Simulation summary

With PBE, we obtain for ordered Cs0.5K0.5I in P-3m1 a softest optical mode frequency at q = 0 (negative if unstable) of 42.62 cm-1, a direction-averaged optical dielectric constant of 2.768, a static refractive index n(0) averaged over directions of 1.664 and a birefringence (ne − no) of 0.018.

Calculations on InGaN2 in Pmc21 (-0.75% uniaxial strain along [010]) with PET-MAD-S 1.6 (machine-learned potential) yield a softest optical mode frequency at q = 0 (negative if unstable) of 93.32 cm-1.

Calculations on ScH2F in P4/mmm (fixed InH2F cell) with PW91 yield a softest optical mode frequency at q = 0 (negative if unstable) of -412.6 cm-1.

Calculations on indium aluminum oxide (InAlO3) in R32 with SevenNet-0 (machine-learned potential) yield a softest optical mode frequency at q = 0 (negative if unstable) of 140.2 cm-1.